First-principles data

Compound & Space group & Method & Remark & Result \\
\hline
Mg$_2$Te$_3$O$_8$ & C2/c, No. 15 & hybrid DFT (HSE06) & - & optical dielectric constant 3.56; n 1.89; birefringence δ 0.244; sub-bandgap reflectance 0.094; electronic polarizability α$_e$ 20.9 Å³ per formula unit \\
Zn$_4$Se$_3$S & P-43m, No. 215 & hybrid DFT (HSE06) & - & optical dielectric constant 5.81; n 2.41; birefringence δ 0.000; sub-bandgap reflectance 0.171; electronic polarizability α$_e$ 25.8 Å³ per formula unit \\
NiV$_2$O$_6$ & P-1, No. 2 & PBEsol+U & - & optical dielectric constant 5.74; ionic contribution to the dielectric constant 9.97; n 2.40; birefringence δ 0.179; sub-bandgap reflectance 0.169; electronic polarizability α$_e$ 14.3 Å³ per formula unit \\
Sr3(AsO4)2 & R-3m & DFT (r2SCAN) & has imaginary modes & optical dielectric constant 3.15; n 1.78; birefringence δ 0.017; sub-bandgap reflectance 0.078; electronic polarizability α$_e$ 18.0 Å³ per formula unit; highest polar longitudinal optical phonon frequency 934 cm⁻¹ \\
V$_3$O$_4$F$_2$ & Pmn2$_1$, No. 31 & hybrid DFT (HSE06) & - & optical dielectric constant 5.79; n 2.41; birefringence δ 0.307; sub-bandgap reflectance 0.170; electronic polarizability α$_e$ 13.9 Å³ per formula unit \\
Cs$_2$B$_{12}$H$_{12}$ & Fm-3, No. 202 & DFT (r2SCAN) & - & optical dielectric constant 2.44; ionic contribution to the dielectric constant 1.31; n 1.56; birefringence δ 0.000; sub-bandgap reflectance 0.048; electronic polarizability α$_e$ 27.7 Å³ per formula unit \\
Ti$_3$Ni$_4$Bi$_2$Sb$_2$ & I-42m, No. 121 & DFT (r2SCAN) & - & optical dielectric constant 21.5; ionic contribution to the dielectric constant 5.33; n 4.64; birefringence δ 0.018; sub-bandgap reflectance 0.416; electronic polarizability α$_e$ 43.4 Å³ per formula unit \\
Mg$_3$HgS$_4$ & Pmn2$_1$, No. 31 & hybrid DFT (HSE06) & - & optical dielectric constant 4.40; n 2.10; birefringence δ 0.027; sub-bandgap reflectance 0.126; electronic polarizability α$_e$ 23.8 Å³ per formula unit \\
Sr2SiTe2Se2 & P21/m & r²SCAN and r²SCAN+rVV10 & - & optical dielectric constant 6.07; ionic contribution to the dielectric constant 13.0; n 2.46; birefringence δ 0.103; sub-bandgap reflectance 0.179; electronic polarizability α$_e$ 31.7 Å³ per formula unit \\
RbF·H$_2$O & Pnma, No. 62 & DFT (r2SCAN) & - & optical dielectric constant 2.01; ionic contribution to the dielectric constant 3.62; n 1.42; birefringence δ 0.028; sub-bandgap reflectance 0.030; electronic polarizability α$_e$ 4.16 Å³ per formula unit \\
SrCuScTeS$_2$ & Cmcm, No. 63 & DFT (r2SCAN) & - & optical dielectric constant 7.37; ionic contribution to the dielectric constant 11.0; n 2.71; birefringence δ 0.491; sub-bandgap reflectance 0.213; electronic polarizability α$_e$ 23.3 Å³ per formula unit \\
Zn3Mo2O9 & P21/m & hybrid DFT (HSE06) & - & optical dielectric constant 3.25; n 1.80; birefringence δ 0.039; sub-bandgap reflectance 0.082; electronic polarizability α$_e$ 20.9 Å³ per formula unit \\